{"formula": "AuBiSe4", "sg": "P2/m", "xc": "SevenNet-l3i5 (machine-learned potential)", "shear modulus (Hill average) [GPa]": 9.42, "Young's modulus (Hill average) [GPa]": 23.66}
{"formula": "beta-Si3N4", "sg": "P63/m", "case": "+1% uniaxial strain along [0001]", "experiment": "unstrained Si3N4 (c (cubic), Fd-3m): band gap 4.8 eV", "xc": "HSE06", "calculated smallest direct gap [eV]": 5.851}
{"formula": "diamond (C)", "experiment": "highest zone-centre phonon 1332 cm⁻¹ (diamond, single crystal, T2g, Raman)", "xc": "PBEsol", "remark": "without LO-TO splitting", "top optical phonon [cm⁻¹]": 1306}
{"formula": "Mg5AgAuZn5", "sg": "Pm", "case": "-0.5% biaxial strain in the (010) plane", "xc": "LAK", "calculated band gap [eV]": 0.0}
{"formula": "chalcopyrite CuInSe2", "experiment": "a = 5.784 Å (tetragonal), density 5.77 g/cm³ (chalcopyrite)", "xc": "PBE", "lattice constant a [Å]": 5.872, "lattice constant c [Å]": 11.82, "density [g/cm³]": 5.481, "mean distance to the nearest neighbour [Å]": 2.500, "shortest distance from In to its first shell of neighbours [Å]": 2.658, "longest distance from In to its first shell of neighbours [Å]": 2.658}
{"formula": "NbS2Cl2", "sg": "C2/m", "case": "-1.2% uniaxial strain along [001]", "xc": "PBE", "mean electron mass [electron masses]": 1.04}
{"formula": "SrAl2Ge2", "sg": "P-3m1", "xc": "PBE", "density of states within about 0.2 eV of the Fermi level [states/eV per atom]": 0.117, "Drude plasma energy (mean over directions) [eV]": 1.572, "Drude plasma energy (in the basal plane) [eV]": 1.801, "Drude plasma energy (along c) [eV]": 0.964, "resistivity times mean free path, ρλ (mean over directions) [10⁻¹⁶ Ω m²]": 93.62, "resistivity times mean free path, ρλ (in the basal plane) [10⁻¹⁶ Ω m²]": 74.08}
{"formula": "Ag3VO4", "sg": "C2/c", "case": "-0.75% biaxial strain in the (001) plane", "xc": "HSE06", "calculated smallest direct gap [eV]": 2.470}
{"formula": "2H-AlN", "experiment": "formation enthalpy -318 kJ/mol (hexagonal, 298 K)", "xc": "PBEsol", "energy of formation [eV per atom]": -1.6}
{"formula": "Sc4IrCuZn2", "sg": "R-3m", "xc": "PET-MAD-S 1.6 (machine-learned potential)", "remark": "without LO-TO splitting", "top optical phonon [cm⁻¹]": 243}
{"formula": "YAl2N3", "sg": "Cmc21", "case": "+1% uniaxial strain along [010]", "xc": "GLLB-SC", "calculated band gap [eV]": 4.6}
{"formula": "CsRbSnBr6", "sg": "F-43m", "xc": "PET-OMat-S (machine-learned potential)", "energy of formation [eV per atom]": -1.4}
{"formula": "GeSb2S2Te2", "case": "freestanding sheet", "xc": "PW91", "calculated smallest direct gap [eV]": 0.245}
{"formula": "ZrWAl6", "sg": "C2/m", "case": "+1% biaxial strain in the (001) plane", "xc": "SevenNet-l3i5 (machine-learned potential)", "energy relative to the unstrained cell [meV/atom]": 1.208, "mean in-plane stress, positive in tension [GPa]": 1.201}
{"formula": "W7Mo", "sg": "C2/m", "case": "+1.6% uniaxial strain along [010]", "xc": "EAM (force field)", "energy relative to the unstrained cell [meV/atom]": 4.929, "uniaxial stress, positive in tension [GPa]": 6.241}
{"formula": "wurtzite MgTe", "case": "+2% biaxial strain in the (0001) plane", "xc": "PBE", "energy relative to the unstrained cell [meV/atom]": 4.934, "mean in-plane stress, positive in tension [GPa]": 1.144}
{"formula": "trigonal Te", "sg": "P3121", "case": "+0.8% biaxial strain in the (0001) plane", "experiment": "unstrained Te (hexagonal, P3121): band gap 0.33 eV", "xc": "PBEsol", "remark": "doubtful: the gap is so narrow that the bands may be crossed or inverted", "calculated band gap [eV]": 0.0}
{"formula": "FeCoNi", "sg": "Imm2", "case": "+2% uniaxial strain along [100]", "xc": "PBEsol", "lattice constant a [Å]": 2.491, "lattice constant b [Å]": 3.464, "lattice constant c [Å]": 7.461, "density [g/cm³]": 8.949, "mean distance to the nearest neighbour [Å]": 2.465, "shortest distance from Co to its first shell of neighbours [Å]": 2.465}
{"formula": "CdHgTe2", "sg": "P3m1", "case": "+1% uniaxial strain along [11-20]", "xc": "PBEsol", "lowest optical phonon at the zone centre (negative if imaginary) [cm⁻¹]": 22.37}
{"formula": "Li4HfCO6", "sg": "C2", "xc": "r2SCAN", "mean electron mass [electron masses]": 1.56}
{"formula": "Ge3Si", "sg": "R3m", "case": "+1.2% shear strain between [0001] and [11-20]", "xc": "Tersoff (force field)", "remark": "without LO-TO splitting", "top optical phonon [cm⁻¹]": 429}
{"formula": "Li2ScNbRh4", "sg": "R-3m", "xc": "MS2", "remark": "doubtful: it includes the strain energy of another functional's geometry", "energy of formation [eV per atom]": -0.5}
{"formula": "Zn6S5Te", "sg": "P3m1", "xc": "PBEsol", "lowest optical phonon at the zone centre (negative if imaginary) [cm⁻¹]": 26.64}
{"formula": "Li5AlN2Te", "sg": "P4/mmm", "xc": "LDA", "remark": "without LO-TO splitting", "top optical phonon [cm⁻¹]": 828}